DFT results

[GGA-PBEsol] ScCo2Sn (Fm-3m), +3% biaxial strain in the (001) plane (remark: without LO-TO splitting): highest optical phonon frequency at Γ = 278 cm-1
[HSE] TiPtCu2 (P4/mmm, tetragonal) (remark: without LO-TO splitting): highest optical phonon frequency at Γ = 234 cm-1
[r²SCAN] Ba2Zn2SiGe (P-6m2, hexagonal), on the lattice of Ba2Zn2SiSn (remark: without LO-TO splitting): highest optical phonon frequency at Γ = 213 cm-1
[r²SCAN] MoPd3 (I4/mmm, tetragonal) (remark: without LO-TO splitting): highest optical phonon frequency at Γ = 222 cm-1
[PET-OMat-S (machine-learned potential)] Ba2Rh2Zn (R-3m, rhombohedral) (remark: without LO-TO splitting): highest optical phonon frequency at Γ = 200 cm-1
[r²SCAN] NaK2F3 (I4/mmm, tetragonal) (remark: without LO-TO splitting): highest optical phonon frequency at Γ = 314 cm-1
[GGA-PBEsol] Mg2CdO3 (P-3m1, trigonal) (remark: without LO-TO splitting): highest optical phonon frequency at Γ = 575 cm-1
[GGA-PBEsol] Mg3Y2La (P4/mmm, tetragonal), on the lattice of Mg3Y2Sc (remark: without LO-TO splitting): highest optical phonon frequency at Γ = 249 cm-1
[GGA-PBEsol] La2PdCuGe2 (P-6m2, hexagonal), at 3 GPa (remark: without LO-TO splitting): highest optical phonon frequency at Γ = 243 cm-1
[r2SCAN+D3(BJ)-ATM] PdF4 (Fdd2), +2.4% biaxial strain in the (001) plane, other dimensions held (remark: without LO-TO splitting): highest optical phonon frequency at Γ = 666 cm-1
[PET-OMat-S (machine-learned potential)] CuSc4C2S (P-6m2, hexagonal) (remark: without LO-TO splitting): highest optical phonon frequency at Γ = 496 cm-1
[HSE] SrRhO6I (P312) (remark: without LO-TO splitting): highest optical phonon frequency at Γ = 702 cm-1
[GGA-PBEsol] Cu3PSe4 (I-42m) (remark: without LO-TO splitting): highest optical phonon frequency at Γ = 350 cm-1
[GGA-PBEsol] Sr4CdO5 (I4/mmm, tetragonal) (remark: without LO-TO splitting): highest optical phonon frequency at Γ = 516 cm-1
[SOGGA] MgNbGa2 (P4/mmm, tetragonal), on the lattice of MgZrGa2 (remark: without LO-TO splitting): highest optical phonon frequency at Γ = 290 cm-1
[r²SCAN] LiCuAl2S4 (I-4, tetragonal), on the lattice of LiCuAl2Se4 (remark: without LO-TO splitting): highest optical phonon frequency at Γ = 375 cm-1